First-principles data

Compound  Space group  Method  Result
Cs6PbSe4  P6_3mc, #186  r2SCAN+rVV10  frequency of the lowest-lying optic mode at the zone centre 27 cm⁻¹; maximum phonon frequency ω_max 155 cm⁻¹
Mg3(BO3)2  Pnnm  harmonic phonons in HSE06 (as a correction to r2SCAN's)  1D u_rms (O, 298 K, HSE06) 0.071 Å; O-projected mean phonon frequency ⟨ω⟩ from HSE06 524 cm⁻¹